Simulation summary

Task: estimate the r2SCAN meta-GGA result for glassy Al24.7Ge9.4Ti3.4O62.5 (remark: a learned potential made the glass).
Answer: total dielectric constant (electronic + ionic) 9.650

Task: estimate the r2SCAN meta-GGA result for glassy Al22.8B17.2O60 (remark: a learned potential made the glass).
Answer: total dielectric constant (electronic + ionic) 6.354

Task: estimate the r2SCAN meta-GGA result for glassy Hf20.1Ta9.1Bi3.2O67.6 (remark: a learned potential made the glass).
Answer: total dielectric constant (electronic + ionic) 19.138

Task: estimate the r2SCAN meta-GGA result for glassy Zn34.6Al5.1Hf4.1In2.3O53.9 (remark: a learned potential made the glass).
Answer: total dielectric constant (electronic + ionic) 13.179

Q: What does r2SCAN meta-GGA give for glassy Si27Ba9.5O63.5 (remark: a learned potential made the glass)?
A: The total dielectric constant (electronic + ionic) is 6.953.

Task: estimate the r2SCAN meta-GGA result for amorphous Ta58Pb42 oxide (remark: a learned potential made the glass).
Answer: total dielectric constant (electronic + ionic) 23.349

Task: estimate the r2SCAN meta-GGA result for glassy La24.3Al19.1O39.6N17 (remark: a learned potential made the glass).
Answer: total dielectric constant (electronic + ionic) 22.926

Task: estimate the r2SCAN meta-GGA result for glassy Sn25.5Al5.2Ga4.2O65.1 (remark: a learned potential made the glass).
Answer: total dielectric constant (electronic + ionic) 14.711

Q: What does r2SCAN meta-GGA give for amorphous Nb59Ga31La10 oxide (remark: a learned potential made the glass)?
A: The total dielectric constant (electronic + ionic) is 17.133.

Task: estimate the r2SCAN meta-GGA result for glassy Al26Si13.2B2.1O39.4N19.4 (remark: a learned potential made the glass).
Answer: total dielectric constant (electronic + ionic) 8.451

Q: What does r2SCAN meta-GGA give for glassy Si25.9Al15.2O27.1N31.8 (remark: a learned potential made the glass)?
A: The total dielectric constant (electronic + ionic) is 7.864.

Q: What does r2SCAN meta-GGA give for glassy Al24.7Hf12.7O62.5 (remark: a learned potential made the glass)?
A: The total dielectric constant (electronic + ionic) is 12.771.

Q: What does r2SCAN meta-GGA give for glassy Si23.3B18.3O26.8N31.5 (remark: a learned potential made the glass)?
A: The total dielectric constant (electronic + ionic) is 5.894.

Q: What does r2SCAN meta-GGA give for glassy Si14.8B12.6Al9.6O63 (remark: a learned potential made the glass)?
A: The total dielectric constant (electronic + ionic) is 3.993.

Q: What does r2SCAN meta-GGA give for glassy Sn17.1Al13.3Zn7.6O61.9 (remark: a learned potential made the glass)?
A: The total dielectric constant (electronic + ionic) is 12.684.

Task: estimate the r2SCAN meta-GGA result for amorphous Zn74Al18In8 oxide (remark: a learned potential made the glass).
Answer: total dielectric constant (electronic + ionic) 10.942